Simulation summary

Within DFT-r2SCAN, Sc8As4Se3 (C2/m) is found to have a r2SCAN λ⟨ω²⟩ with spin-orbit correction where applied of 148 meV² and an ω<sub>log</sub> of 20.5 meV.